First-principles data

Calculations on AsRhS(001) [P213, No. 198] (5.8-Å-thick slab) with GGA-PBEsol yield a surface energy per unit area of 1.2 J m⁻².
Calculations on GeHf2Mn3(10-10) [P63/mmc, No. 194] (12.8-Å-thick slab) with SOGGA (remark: doubtful: it includes the strain energy of another functional's geometry) yield a surface energy per unit area of 2.9 J m⁻².
Calculations on AuCu3In(001) [Imma, No. 74] (6.4-Å-thick slab) with r²SCAN yield a surface energy per unit area of 1.2 J m⁻².
Calculations on NiSn5Y3(10-10) [P-62m, No. 189] (6.6-Å-thick slab) with MACE-MPA-0 (machine-learned potential) yield a surface energy per unit area of 0.6 J m⁻².
Calculations on Ag2Al6Ga(100) [C2/m, No. 12] (8.5-Å-thick slab) with r²SCAN yield a surface energy per unit area of 1.0 J m⁻².
With GGA-PBEsol, we obtain for PuTe2(001) [P4/nmm, No. 129] (8.7-Å-thick slab) a surface energy per unit area of 0.4 J m⁻².
Calculations on the (100) surface of MgZn2S2Se [Imm2] (11.7 Å film) with SOGGA yield a surface energy per unit area of 0.5 J m⁻².
With r²SCAN, we obtain for Cl6Cs2Th(111) [Fm-3m, No. 225] (12.3-Å-thick slab) a surface energy per unit area of 0.1 J m⁻².
Calculations on ordered NiGe0.5Si0.5(010) [Pmc21, No. 26] (16.9-Å-thick slab) with MACE-MPA-0 (machine-learned potential) yield a surface energy per unit area of 1.9 J m⁻².
With PET-OMAD-S (machine-learned potential), we obtain for ordered Mg0.6Hg0.4Se(100) [I-4m2, No. 119] (8.5-Å-thick slab) a surface energy per unit area of 0.3 J m⁻².
With r²SCAN, we obtain for B2C2Y(101) [I4/mcm, No. 140] (10.6-Å-thick slab) a surface energy per unit area of 1.8 J m⁻².
With GGA-PBEsol, we obtain for Cr3Mn4(001) [I4/mmm, No. 139] (9.7-Å-thick slab) a surface energy per unit area of 3.6 J m⁻².
Calculations on Ag5Mg4Sn(110) [P4/mmm, No. 123] (9.6-Å-thick slab) with r²SCAN yield a surface energy per unit area of 0.7 J m⁻².
Calculations on MgPbS3Sn(11-20) [P3m1, No. 156] (4.0-Å-thick slab) with PET-OMat-S (machine-learned potential) yield a surface energy per unit area of 0.1 J m⁻².
Calculations on the (110) surface of BaMgH4 [Cmcm] (7.9 Å film) with HSE yield a surface energy per unit area of 0.5 J m⁻².
Calculations on Ag2AuSe4Si(100) [I-42m, No. 121] (8.7-Å-thick slab) with HSE (remark: doubtful: it includes the strain energy of another functional's geometry) yield a surface energy per unit area of 0.2 J m⁻².
Calculations on BaCaSi(100) [Pnma, No. 62] (16.9-Å-thick slab) with r2SCAN+rVV10 yield a surface energy per unit area of 1.0 J m⁻².
With HISS, we obtain for Mg5Pt2(001) [C2/c, No. 15] (7.5-Å-thick slab) (remark: doubtful: it includes the strain energy of another functional's geometry) a surface energy per unit area of 1.3 J m⁻².
Calculations on the (110) surface of Hf3Pd5 [P4/mmm] (7.2 Å film) with r²SCAN yield a surface energy per unit area of 1.6 J m⁻².
Calculations on the (10-10) surface of MgCN2 [R-3m] (6.6 Å film) with r2SCAN+rVV10 yield a surface energy per unit area of 1.7 J m⁻².
With HSEsol, we obtain for ordered PbSe0.5Te0.5(11-20) [R3m, No. 160] (6.5-Å-thick slab) (remark: doubtful: it includes the strain energy of another functional's geometry) a surface energy per unit area of 0.3 J m⁻².
With HSE, we obtain for ordered Sc0.5Ga0.5N(10-10) [R-3m, No. 166] (4.5-Å-thick slab) a surface energy per unit area of 2.4 J m⁻².
Calculations on LaO6OsRb2(110) [Fm-3m, No. 225] (6.0-Å-thick slab) with HSE (remark: doubtful: it includes the strain energy of another functional's geometry) yield a surface energy per unit area of 0.7 J m⁻².
Calculations on IrO3(11-20) [R-3c, No. 167] (9.6-Å-thick slab) with HSE (remark: doubtful: it includes the strain energy of another functional's geometry) yield a surface energy per unit area of 0.6 J m⁻².
With r2SCAN+D3(BJ)+SOC, we obtain for AlGa5Mg6(001) [Immm, No. 71] (19.2-Å-thick slab) (remark: doubtful: it includes the strain energy of another functional's geometry) a surface energy per unit area of 0.9 J m⁻².
With HSE12, we obtain for KO2Sc(11-20) [P63/mmc, No. 194] (6.4-Å-thick slab) (remark: doubtful: it includes the strain energy of another functional's geometry) a surface energy per unit area of 0.9 J m⁻².
Calculations on the (010) surface of NbRu2NiAl2 [Amm2] (8.4 Å film) with DFT-LDA (remark: doubtful: it includes the strain energy of another functional's geometry) yield a surface energy per unit area of 2.3 J m⁻².
With SevenNet-0 (machine-learned potential), we obtain for Co3Fe2Pd3(11-20) [P3m1, No. 156] (6.6-Å-thick slab) a surface energy per unit area of 1.5 J m⁻².
Calculations on Cd2CsNaSb2(11-20) [P-3m1, No. 164] (12.1-Å-thick slab) with r2SCAN+D3(BJ)-ATM yield a surface energy per unit area of 0.4 J m⁻².
Calculations on CGeSi6(11-20) [R3m, No. 160] (3.7-Å-thick slab) with MS-PBEl (remark: doubtful: it includes the strain energy of another functional's geometry) yield a surface energy per unit area of 0.9 J m⁻².
With r2SCAN+SOC, we obtain for Ag2S3Sb(010) [Imm2, No. 44] (11.8-Å-thick slab) (remark: doubtful: it includes the strain energy of another functional's geometry) a surface energy per unit area of 0.3 J m⁻².
Calculations on BaCaOSb2Sr2(100) [I4mm, No. 107] (12.3-Å-thick slab) with mBEEF (remark: doubtful: it includes the strain energy of another functional's geometry) yield a surface energy per unit area of 0.7 J m⁻².